Calculated properties

formula; symmetry; functional; remark; energy of mixing from Hf3Pt and Hf3Ir in the Pm-3n structure [meV/atom]
Hf12Ir3Pt; Fm-3; r²SCAN-L; doubtful: it includes the strain energy of another functional's geometry; 0.205